formula	system	method	remark	Ni 2p3/2 core-level shift with respect to the substrate line [eV]
bare NiSi(010), in the setting Pnma, whose b is the shortest axis	Ni atom (bonded to 8 C) of intact adsorbed NiCp2, coverage 0.89 per nm²	RPBE ΔSCF on r2SCAN+rVV10 geometries	its lab check passed, but had no case like this; the thin slab distorts; the surface is metastable, as it has a lower form; partly dissociated, with a bond stretched by over 18%; a charge-transfer final state, so the main line may lie higher; less sure for a transition metal in a compound	-0.45